Simulation summary

Calculations on the (0001) surface of Nb2W5 in R-3m (12.9 Å film) with mBEEF yield a density of states within about 0.2 eV of the Fermi level of 0.668 states/eV per atom.